Relaxed structures from a DFT study of OOH adsorbed on Ru(0001) precovered with 1.9 (EtCp) per nm²

They can include metastable forms and reference structures, such as a clean host or a free molecule. Learned potentials proposed many of the starting structures, and made any amorphous part.

A slab (C21H28O2Ru100), relaxed in rev-vdW-DF2 with the first 50 atoms held:
151
Lattice="13.5531 0 0 -6.7765 11.7373 0 0 0 25" pbc="T T F"
Ru 0 1.565 6
Ru 2.711 1.565 6
Ru 5.421 1.565 6
Ru 8.132 1.565 6
Ru 10.842 1.565 6
Ru -1.355 3.912 6
Ru 1.355 3.912 6
Ru 4.066 3.912 6
Ru 6.777 3.912 6
Ru 9.487 3.912 6
Ru -2.711 6.26 6
Ru 0 6.26 6
Ru 2.711 6.26 6
Ru 5.421 6.26 6
Ru 8.132 6.26 6
Ru -4.066 8.607 6
Ru -1.355 8.607 6
Ru 1.355 8.607 6
Ru 4.066 8.607 6
Ru 6.776 8.607 6
Ru -5.421 10.955 6
Ru -2.711 10.955 6
Ru 0 10.955 6
Ru 2.711 10.955 6
Ru 5.421 10.955 6
Ru 1.355 0.782 8.138
Ru 4.066 0.782 8.138
Ru 6.777 0.782 8.138
Ru 9.487 0.782 8.138
Ru 12.198 0.782 8.138
Ru 0 3.13 8.138
Ru 2.711 3.13 8.138
Ru 5.421 3.13 8.138
Ru 8.132 3.13 8.138
Ru 10.843 3.13 8.138
Ru -1.355 5.477 8.138
Ru 1.355 5.477 8.138
Ru 4.066 5.477 8.138
Ru 6.777 5.477 8.138
Ru 9.487 5.477 8.138
Ru -2.711 7.825 8.138
Ru 0 7.825 8.138
Ru 2.711 7.825 8.138
Ru 5.421 7.825 8.138
Ru 8.132 7.825 8.138
Ru -4.066 10.172 8.138
Ru -1.355 10.172 8.138
Ru 1.355 10.172 8.138
Ru 4.066 10.172 8.138
Ru 6.777 10.172 8.138
Ru 0.001 1.564 10.284
Ru 2.705 1.576 10.266
Ru 5.418 1.572 10.283
Ru 8.129 1.584 10.255
Ru 10.846 1.562 10.267
Ru -1.351 3.908 10.277
Ru 1.355 3.91 10.271
Ru 4.057 3.911 10.259
Ru 6.794 3.912 10.274
Ru 9.473 3.894 10.273
Ru -2.714 6.27 10.27
Ru -0.004 6.262 10.294
Ru 2.707 6.256 10.282
Ru 5.426 6.263 10.272
Ru 8.138 6.268 10.289
Ru -4.066 8.605 10.256
Ru -1.35 8.609 10.256
Ru 1.362 8.615 10.277
Ru 4.069 8.605 10.26
Ru 6.768 8.614 10.255
Ru -2.714 10.947 10.285
Ru 2.716 10.946 10.26
Ru -5.422 10.953 10.281
Ru 0.004 10.955 10.287
Ru 5.416 10.953 10.28
Ru 1.338 0.795 12.328
Ru 4.074 0.761 12.312
Ru 6.746 0.779 12.319
Ru 12.235 0.792 12.318
Ru -0.004 3.096 12.334
Ru 9.539 5.435 12.326
Ru -1.325 5.492 12.316
Ru 1.324 5.494 12.335
Ru 4.061 5.5 12.345
Ru 6.769 5.513 12.322
Ru 0.016 7.822 12.331
Ru 2.734 7.822 12.313
Ru 5.431 7.825 12.317
Ru -1.335 10.192 12.328
Ru 6.749 10.173 12.329
Ru 9.495 0.775 12.361
Ru 2.714 3.115 12.43
Ru 5.395 3.126 12.368
Ru 10.874 3.177 12.351
Ru -2.704 7.828 12.404
Ru 8.127 7.816 12.404
Ru -4.071 10.186 12.351
Ru 1.345 10.158 12.373
Ru 4.068 10.169 12.445
Ru 8.111 3.121 12.489
O 10.494 4.463 14.005
O 8.199 3.303 14.271
C 8.588 0.111 14.412
H 9.687 4.032 14.438
C 5.261 4.353 14.434
C 9.968 0.508 14.489
C 4.87 2.97 14.508
C 4.062 5.189 14.482
H 1.104 5.509 14.493
C -3.345 7.628 14.52
C 8.729 7.645 14.521
C -2.902 8.992 14.472
C 8.316 9.025 14.472
C -4.058 9.903 14.483
C 3.098 9.891 14.521
C 1.696 10.378 14.501
C 4 11.011 14.538
C 3.392 2.938 14.585
C 2.912 4.286 14.6
H 0.039 7.969 14.635
H 7.78 0.776 14.738
H 0.353 3.038 14.714
H 6.262 4.692 14.72
H -1.92 9.319 14.818
H 7.337 9.372 14.815
H 10.296 1.457 14.915
H -2.771 6.801 14.941
H 3.36 8.914 14.931
H 2.842 2.112 15.03
H 5.505 2.204 14.956
H 4.067 6.161 14.982
H 8.137 6.854 14.984
H 4.996 10.982 14.981
H 1.872 0.048 15.063
H 3.645 0.006 15.05
C 1.608 4.768 15.178
C -4.03 11.158 15.325
H -0.259 10.374 15.361
C 0.703 9.856 15.527
C 0.601 3.699 15.572
C 0.498 8.35 15.575
H 1.45 7.813 15.704
H -0.34 4.153 15.913
H 1.857 5.391 16.06
H 0.993 3.052 16.372
H -0.171 8.062 16.401
H 1.056 10.192 16.525
C -4.02 10.866 16.832
H -4.918 10.305 17.133
H -3.141 10.266 17.112
H 2.784 0.063 17.414

A slab (C21H28O2Ru100), relaxed in rev-vdW-DF2 with the first 50 atoms held:
151
Lattice="13.5531 0 0 -6.7765 11.7373 0 0 0 25" pbc="T T F"
Ru 0 1.565 6
Ru 2.711 1.565 6
Ru 5.421 1.565 6
Ru 8.132 1.565 6
Ru 10.842 1.565 6
Ru -1.355 3.912 6
Ru 1.355 3.912 6
Ru 4.066 3.912 6
Ru 6.777 3.912 6
Ru 9.487 3.912 6
Ru -2.711 6.26 6
Ru 0 6.26 6
Ru 2.711 6.26 6
Ru 5.421 6.26 6
Ru 8.132 6.26 6
Ru -4.066 8.607 6
Ru -1.355 8.607 6
Ru 1.355 8.607 6
Ru 4.066 8.607 6
Ru 6.776 8.607 6
Ru -5.421 10.955 6
Ru -2.711 10.955 6
Ru 0 10.955 6
Ru 2.711 10.955 6
Ru 5.421 10.955 6
Ru 1.355 0.782 8.138
Ru 4.066 0.782 8.138
Ru 6.777 0.782 8.138
Ru 9.487 0.782 8.138
Ru 12.198 0.782 8.138
Ru 0 3.13 8.138
Ru 2.711 3.13 8.138
Ru 5.421 3.13 8.138
Ru 8.132 3.13 8.138
Ru 10.843 3.13 8.138
Ru -1.355 5.477 8.138
Ru 1.355 5.477 8.138
Ru 4.066 5.477 8.138
Ru 6.777 5.477 8.138
Ru 9.487 5.477 8.138
Ru -2.711 7.825 8.138
Ru 0 7.825 8.138
Ru 2.711 7.825 8.138
Ru 5.421 7.825 8.138
Ru 8.132 7.825 8.138
Ru -4.066 10.172 8.138
Ru -1.355 10.172 8.138
Ru 1.355 10.172 8.138
Ru 4.066 10.172 8.138
Ru 6.777 10.172 8.138
Ru 0.001 1.564 10.283
Ru 2.704 1.575 10.265
Ru 5.418 1.572 10.284
Ru 8.128 1.583 10.255
Ru 10.846 1.562 10.267
Ru -1.351 3.908 10.277
Ru 1.356 3.91 10.271
Ru 4.056 3.911 10.259
Ru 6.794 3.912 10.274
Ru 9.473 3.894 10.273
Ru -2.713 6.27 10.269
Ru -0.004 6.262 10.294
Ru 2.707 6.255 10.281
Ru 5.427 6.264 10.272
Ru 8.138 6.268 10.289
Ru -4.066 8.605 10.257
Ru -1.35 8.609 10.257
Ru 1.361 8.616 10.277
Ru 4.069 8.606 10.26
Ru 6.767 8.614 10.256
Ru -2.715 10.947 10.285
Ru 2.716 10.945 10.26
Ru -5.423 10.954 10.28
Ru 0.004 10.955 10.286
Ru 5.416 10.953 10.28
Ru 1.338 0.795 12.328
Ru 4.073 0.76 12.312
Ru 6.745 0.778 12.319
Ru 12.236 0.792 12.319
Ru -0.003 3.097 12.334
Ru 9.539 5.435 12.326
Ru -1.324 5.492 12.317
Ru 1.324 5.493 12.332
Ru 4.059 5.5 12.345
Ru 6.769 5.514 12.323
Ru 0.016 7.821 12.331
Ru 2.733 7.821 12.312
Ru 5.43 7.827 12.318
Ru -1.336 10.19 12.328
Ru 6.749 10.174 12.33
Ru 9.495 0.777 12.357
Ru 2.715 3.117 12.436
Ru 5.395 3.124 12.364
Ru 10.874 3.177 12.351
Ru -2.703 7.829 12.407
Ru 8.127 7.814 12.4
Ru -4.071 10.186 12.351
Ru 1.345 10.156 12.374
Ru 4.068 10.169 12.447
Ru 8.111 3.121 12.489
O 10.495 4.46 14.005
O 8.197 3.305 14.271
C 8.57 0.097 14.405
H 9.686 4.03 14.438
C 5.255 4.383 14.425
C 9.944 0.519 14.485
C 4.894 2.99 14.503
C 4.041 5.193 14.48
H 1.098 5.477 14.529
C -3.362 7.615 14.522
C 8.712 7.654 14.517
C -2.896 8.971 14.479
C 8.323 9.042 14.465
C -4.038 9.9 14.483
C 3.113 9.9 14.525
C 1.702 10.364 14.502
C 3.995 11.035 14.538
C 3.418 2.93 14.587
C 2.909 4.266 14.604
H 0.06 7.941 14.634
H 7.75 0.75 14.728
H 0.348 3.007 14.695
H 6.25 4.743 14.708
H -1.91 9.28 14.831
H 7.347 9.405 14.804
H 10.253 1.473 14.914
H -2.802 6.777 14.939
H 3.391 8.93 14.942
H 2.886 2.091 15.032
H 5.547 2.242 14.956
H 4.028 6.165 14.982
H 8.107 6.877 14.985
H 4.993 11.025 14.978
H 1.915 0.055 15.064
H -3.089 11.728 15.055
C 1.603 4.726 15.198
C -3.996 11.154 15.327
H -0.249 10.34 15.367
C 0.718 9.83 15.529
C 0.602 3.644 15.57
C 0.526 8.322 15.572
H 1.483 7.791 15.687
H -0.337 4.086 15.933
H 1.852 5.326 16.096
H 1.001 2.974 16.347
H -0.133 8.024 16.403
H 1.07 10.165 16.526
C -3.995 10.861 16.834
H -3.125 10.247 17.115
H -4.902 10.313 17.13
H 2.822 0.056 17.416

A slab (C21H28O2Ru100), relaxed in rev-vdW-DF2 with the first 50 atoms held:
151
Lattice="13.5531 0 0 -6.7765 11.7373 0 0 0 25" pbc="T T F"
Ru 0 1.565 6
Ru 2.711 1.565 6
Ru 5.421 1.565 6
Ru 8.132 1.565 6
Ru 10.842 1.565 6
Ru -1.355 3.912 6
Ru 1.355 3.912 6
Ru 4.066 3.912 6
Ru 6.777 3.912 6
Ru 9.487 3.912 6
Ru -2.711 6.26 6
Ru 0 6.26 6
Ru 2.711 6.26 6
Ru 5.421 6.26 6
Ru 8.132 6.26 6
Ru -4.066 8.607 6
Ru -1.355 8.607 6
Ru 1.355 8.607 6
Ru 4.066 8.607 6
Ru 6.776 8.607 6
Ru -5.421 10.955 6
Ru -2.711 10.955 6
Ru 0 10.955 6
Ru 2.711 10.955 6
Ru 5.421 10.955 6
Ru 1.355 0.782 8.138
Ru 4.066 0.782 8.138
Ru 6.777 0.782 8.138
Ru 9.487 0.782 8.138
Ru 12.198 0.782 8.138
Ru 0 3.13 8.138
Ru 2.711 3.13 8.138
Ru 5.421 3.13 8.138
Ru 8.132 3.13 8.138
Ru 10.843 3.13 8.138
Ru -1.355 5.477 8.138
Ru 1.355 5.477 8.138
Ru 4.066 5.477 8.138
Ru 6.777 5.477 8.138
Ru 9.487 5.477 8.138
Ru -2.711 7.825 8.138
Ru 0 7.825 8.138
Ru 2.711 7.825 8.138
Ru 5.421 7.825 8.138
Ru 8.132 7.825 8.138
Ru -4.066 10.172 8.138
Ru -1.355 10.172 8.138
Ru 1.355 10.172 8.138
Ru 4.066 10.172 8.138
Ru 6.777 10.172 8.138
Ru 1.348 3.91 10.241
Ru 0.004 1.563 10.267
Ru 2.715 1.564 10.271
Ru 5.423 1.567 10.276
Ru 8.136 1.573 10.285
Ru 10.842 1.57 10.256
Ru -1.358 3.916 10.277
Ru 4.063 3.903 10.259
Ru 6.783 3.916 10.281
Ru 9.477 3.919 10.283
Ru -2.717 6.262 10.262
Ru 0.008 6.264 10.267
Ru 2.711 6.256 10.276
Ru 5.421 6.258 10.288
Ru 8.135 6.254 10.269
Ru -4.064 8.611 10.267
Ru -1.353 8.61 10.271
Ru 1.359 8.607 10.286
Ru 4.068 8.608 10.282
Ru 6.77 8.61 10.284
Ru -5.423 10.955 10.283
Ru -2.71 10.952 10.272
Ru -0.001 10.956 10.277
Ru 2.715 10.956 10.265
Ru 5.419 10.953 10.262
Ru 4.071 0.749 12.338
Ru 1.37 0.762 12.321
Ru 6.737 0.766 12.32
Ru -0.019 3.115 12.323
Ru 5.415 3.111 12.321
Ru 10.871 3.118 12.312
Ru 6.774 5.495 12.325
Ru 2.698 7.826 12.323
Ru 5.437 7.814 12.318
Ru 8.095 7.848 12.333
Ru -2.72 7.858 12.339
Ru 0.03 7.857 12.329
Ru -4.071 10.206 12.328
Ru -1.34 10.201 12.336
Ru 1.33 10.156 12.324
Ru 6.808 10.171 12.327
Ru 9.476 0.765 12.369
Ru 12.209 0.78 12.364
Ru 2.71 3.106 12.367
Ru 8.085 3.117 12.435
Ru -1.367 5.476 12.364
Ru 1.372 5.478 12.374
Ru 4.091 5.479 12.426
Ru 9.507 5.485 12.407
Ru 4.064 10.149 12.45
C 10.553 1.15 14.44
H 6.491 2.101 14.441
O 8.127 3.153 14.39
C 1.706 4.105 14.409
C -1.534 6.819 14.411
C 9.471 0.201 14.496
C 11.831 0.438 14.475
C 2.987 3.4 14.482
C 4.021 4.464 14.491
C -1.885 5.418 14.495
C 1.915 5.543 14.477
C 3.38 5.751 14.523
C -2.75 7.619 14.475
H 7.87 7.895 14.452
C 3.305 10.594 14.549
C 10.191 5.351 14.576
H 7.075 5.463 14.646
C 9.681 6.686 14.599
C 4.734 10.732 14.564
H 10.429 2.192 14.747
H 0.78 3.624 14.745
H -0.56 7.229 14.7
H 6.692 9.882 14.838
H 8.501 0.439 14.935
H 5.021 4.276 14.894
H -2.769 8.603 14.949
H 12.685 0.849 15.023
H 4.02 1.584 15.02
H 9.639 4.5 14.982
H -1.25 4.679 14.987
H 1.232 6.197 15.024
H 3.831 6.637 14.975
H 2.785 9.733 14.975
C 8.363 7.153 15.149
H 5.36 8.736 15.052
H 2.266 1.501 15.164
O 7.006 2.566 15.163
C 3.133 2.163 15.344
C 5.669 9.776 15.261
C 7.354 6.083 15.524
H 6.434 6.537 15.921
H 8.589 7.787 16.03
H 7.755 5.381 16.27
C 3.251 2.501 16.836
C 5.723 10.021 16.776
H 4.152 3.1 17.035
H 6.077 11.037 17.003
H 2.377 3.075 17.182
H 4.726 9.902 17.226
H 6.407 9.308 17.261
H 3.317 1.584 17.439

A slab (C21H28O2Ru100), relaxed in rev-vdW-DF2 with the first 50 atoms held:
151
Lattice="13.5531 0 0 -6.7765 11.7373 0 0 0 25" pbc="T T F"
Ru 0 1.565 6
Ru 2.711 1.565 6
Ru 5.421 1.565 6
Ru 8.132 1.565 6
Ru 10.842 1.565 6
Ru -1.355 3.912 6
Ru 1.355 3.912 6
Ru 4.066 3.912 6
Ru 6.777 3.912 6
Ru 9.487 3.912 6
Ru -2.711 6.26 6
Ru 0 6.26 6
Ru 2.711 6.26 6
Ru 5.421 6.26 6
Ru 8.132 6.26 6
Ru -4.066 8.607 6
Ru -1.355 8.607 6
Ru 1.355 8.607 6
Ru 4.066 8.607 6
Ru 6.776 8.607 6
Ru -5.421 10.955 6
Ru -2.711 10.955 6
Ru 0 10.955 6
Ru 2.711 10.955 6
Ru 5.421 10.955 6
Ru 1.355 0.782 8.138
Ru 4.066 0.782 8.138
Ru 6.777 0.782 8.138
Ru 9.487 0.782 8.138
Ru 12.198 0.782 8.138
Ru 0 3.13 8.138
Ru 2.711 3.13 8.138
Ru 5.421 3.13 8.138
Ru 8.132 3.13 8.138
Ru 10.843 3.13 8.138
Ru -1.355 5.477 8.138
Ru 1.355 5.477 8.138
Ru 4.066 5.477 8.138
Ru 6.777 5.477 8.138
Ru 9.487 5.477 8.138
Ru -2.711 7.825 8.138
Ru 0 7.825 8.138
Ru 2.711 7.825 8.138
Ru 5.421 7.825 8.138
Ru 8.132 7.825 8.138
Ru -4.066 10.172 8.138
Ru -1.355 10.172 8.138
Ru 1.355 10.172 8.138
Ru 4.066 10.172 8.138
Ru 6.777 10.172 8.138
Ru 1.348 3.908 10.239
Ru 0.002 1.566 10.267
Ru 2.714 1.568 10.274
Ru 5.426 1.564 10.254
Ru 8.132 1.576 10.294
Ru 10.842 1.57 10.256
Ru -1.353 3.918 10.275
Ru 4.064 3.913 10.271
Ru 6.787 3.914 10.275
Ru 9.482 3.919 10.274
Ru -2.714 6.268 10.258
Ru 0.008 6.264 10.267
Ru 2.713 6.258 10.28
Ru 5.419 6.259 10.286
Ru 8.131 6.255 10.27
Ru -4.066 8.611 10.266
Ru -1.358 8.612 10.273
Ru 1.36 8.61 10.286
Ru 4.067 8.609 10.283
Ru 6.767 8.61 10.283
Ru -2.71 10.948 10.268
Ru -5.427 10.954 10.28
Ru 0.005 10.952 10.276
Ru 2.715 10.954 10.264
Ru 5.419 10.954 10.261
Ru 4.033 0.736 12.317
Ru 1.361 0.762 12.319
Ru -0.017 3.119 12.325
Ru 2.705 3.12 12.349
Ru 5.437 3.062 12.349
Ru 10.879 3.123 12.307
Ru 6.76 5.499 12.325
Ru 2.697 7.828 12.324
Ru 5.436 7.812 12.319
Ru 8.09 7.847 12.333
Ru -2.726 7.862 12.343
Ru 0.026 7.863 12.322
Ru -4.077 10.202 12.324
Ru -1.35 10.187 12.329
Ru 1.328 10.164 12.322
Ru 6.803 10.171 12.326
Ru 6.706 0.797 12.356
Ru 9.484 0.758 12.369
Ru 12.206 0.781 12.362
Ru -1.374 5.483 12.366
Ru 1.36 5.481 12.38
Ru 4.081 5.488 12.428
Ru 9.502 5.495 12.39
Ru 4.062 10.155 12.449
Ru 8.153 3.166 12.471
O 5.893 1.827 14.03
O 8.088 3.101 14.271
C 10.523 1.143 14.444
H 6.709 2.288 14.43
C 1.598 4.224 14.395
C -1.561 6.788 14.421
H 7.821 7.889 14.409
C 9.464 0.169 14.496
C 11.817 0.459 14.476
C 2.845 3.447 14.473
C 3.924 4.461 14.509
C -1.94 5.394 14.494
C 1.883 5.643 14.486
C 3.355 5.776 14.539
C -2.762 7.611 14.48
C 10.135 5.357 14.569
C 9.653 6.699 14.598
C 3.326 10.577 14.556
C 4.751 10.748 14.568
H 10.373 2.184 14.743
H 0.651 3.784 14.73
H 7.098 5.431 14.705
H -0.584 7.179 14.719
H 6.726 9.922 14.806
H 8.479 0.381 14.911
H 4.917 4.223 14.892
H 9.558 4.504 14.937
H 12.663 0.889 15.022
H -1.325 4.637 14.983
H 1.229 6.343 15.007
H 3.852 6.639 14.984
H -2.763 8.595 14.955
H 2.826 9.705 14.983
H 2.037 1.565 15.107
H 3.807 1.635 15.127
C 8.334 7.18 15.13
H 5.41 8.765 15.062
C 5.713 9.811 15.252
C 2.897 2.214 15.355
C 7.343 6.108 15.549
H 6.405 6.561 15.905
H 8.554 7.855 15.982
H 7.753 5.469 16.345
C 2.873 2.571 16.849
C 5.803 10.075 16.762
H 6.16 11.095 16.967
H 1.968 3.141 17.111
H 3.747 3.183 17.122
H 6.5 9.37 17.24
H 4.817 9.96 17.237
H 2.894 1.661 17.467
